First-principles data

[HSE06] Pd5Zn4Al in P4/mmm, (110) surface, 8.6 Å film (remark: doubtful): density of states within about 0.2 eV of the Fermi level = 0.251 states/eV per atom
[LDA] Pb2CdO2I2, 2D form: ionization energy = 5.91 eV